DFT results

At the LDA on r2SCAN+rVV10 geometries level, the 180° domain wall on (110) in tetragonal KNbO3 (at -2% biaxial strain across the polar axis) (remark: not checked against measurements) shows a domain-wall energy of 30.5 mJ/m².

At the r2SCAN+rVV10 level, single K atom on free-standing monolayer 1H-WSe2 with a single W vacancy (relaxed adsorption geometry, approach from above) shows a net atomic charge of K from Bader analysis of 0.88 e, an atomic moment of potassium by Hirshfeld analysis of 0.00 μ_B, a total spin moment M_tot of 1 μ_B and a shortest K-Se distance of 3.14 Å.

At the rev-vdW-DF2//r2SCAN+rVV10 level, the reaction [C5H9O2]* + MoO2Cl2 → Cl* + [C5H9O2]MoO2Cl at a full inhibitor layer of pivalic acid (bound by tBuCOOH + OH* → C5H9O2* + H2O; 2.8 per nm²) on amorphous SiO2 with 4.1×10¹⁴ OH/cm² (A = 1.45 nm² per cell) (remark: not checked against measurements; one patch of a glass that a learned potential made; the slab has a lower form) shows an apparent barrier (transition state vs. separated reactants) of 1.22 eV, an activation barrier from the adsorbed state of 1.71 eV and an energy of the separated products relative to the separated reactants of 1.43 eV.

At the RPBE//r2SCAN+rVV10 level, the etch step (*Ge)Ge(OH)3 + H2O(g) → *GeH + Ge(OH)4(g) (H2O breaking the last Ge-Ge back bond; once the site has reacted with 2 H2O) on Si0.5Ge0.5(100)-(2×1) with one H per dimer atom (surface area of 1.22 nm² per cell) (remark: not checked against measurements; one random arrangement of the alloy) shows a ΔE_ads before reaction (negative if bound) of -0.18 eV, a net reaction energy including product desorption, relative to the separated reactants of -0.36 eV, an energy of reaction from the isolated reactants to the adsorbed products, without desorption of -0.08 eV and a desorption energy of the product molecule of -0.29 eV.

At the HSE06 on r2SCAN+rVV10 geometries level, a vdW bilayer of InSe with zero twist angle and AbbA BccB stacking (under +4% biaxial strain, stacking listed bottom to top, anions in uppercase) (remark: not checked against measurements) shows a theoretical band gap of 1.14 eV.

According to PBEsol + defect scattering theory, Ir on Si's site in IrSi (Pnma) (remark: not checked against measurements; the crystal distorts easily, so it may depend on the cell; only the initial slope, as a whole at.% may add far less; may depend on the cell's size; may not be converged with the cell's size) has an orientationally averaged specific residual resistivity (dilute limit) of 195 μΩ cm per at.%.

According to ωB97M-V//ωB97X-D3(BJ), the gas-phase dissociation RhCp(CO)(OH2) → RhCp(OH2) + CO (remark: not checked against measurements; far from the other functionals) has a bond cleavage energy at 0 K of 1.89 eV.

According to r2SCAN+rVV10, wurtzite AlN with 25% Ca and 12.5% Ta on the cation sublattice (zero external stress, random alloy modelled by one Al30Ca12Ta6N48 SQS) has an effective number of nearest neighbors of Al of 3.8, a mean bond length around Al of 1.908 Å, an effective number of nearest neighbors of Ta of 4.0, a mean bond length around Ta of 1.965 Å, an effective number of nearest neighbors of Ca of 3.9 and a mean bond length around Ca of 2.270 Å.

According to r2SCAN-D4//ωB97X-D3(BJ), the gas-phase dissociative ionization e⁻ + Zn(SMe) → Zn⁺ + SMe + 2 e⁻ (remark: not checked against measurements) has a thermodynamic threshold energy at 0 K of 10.53 eV.

At the r2SCAN level, H_O in low-density a-InGaZnO4 (4.75 g/cm³) (q = -1, d(H–Ga) = 1.55 Å, d_min(H···O) = 2.69 Å) (remark: a learned potential made the glass; this method's wavenumbers just missed their lab check) shows a highest harmonic wavenumber of H of 1921 1/cm and a Q_B(H) of -0.39 e.

According to HSE06 ΔSCF, an O atom (bonded to 2 Si at 1.62 to 1.70 Å with an angle of 129°; 3.3 Å from the defect's centre; 1.1 Å into the amorphous SiO2 from the Si/SiO2 interface at the channel's lower face) at a Si dangling bond (backed by three Si) (charge -1; 0.3 Å into the Si from the Si/SiO2 interface at the channel's lower face) in a stack of HfO2/SiO2 on Si(001) (model 2) (remark: atoms' shifts narrowly missed their lab check; one small model of the interface) has an O 1s chemical shift relative to the same atom in the absence of the defect of -0.59 eV.

At the transition-state theory on optB88-vdW//r2SCAN+rVV10 level, methoxo(methyl)bis(methylcyclopentadienyl)hafnium adsorbed on bare cubic TaN(100), distorted (1.54 nm² cell) (remark: not checked against measurements; a structure isn't fully relaxed; its electronic state is in doubt; the ideal slab's distortion is peculiar to this cell) shows an E_a(molecular desorption, 250 °C) in the Arrhenius rate law of 1.98 eV, a decadic logarithm of the molecular desorption rate constant in s⁻¹ at 150 °C of -2.1, a decadic logarithm of the molecular desorption rate constant in s⁻¹ at 250 °C of 2.5, a decadic logarithm of the molecular desorption rate constant in s⁻¹ at 350 °C of 5.5 and a decadic logarithm of the molecular desorption rate constant in s⁻¹ at 450 °C of 7.7.